According to rev-vdW-DF2, WSSe (P3m1, no. 156) has a cell length a of 3.234 Å, a c of 25.49 Å, a crystal density of 8.482 g/cm3 and an avg. NN distance r_NN of 2.472 Å.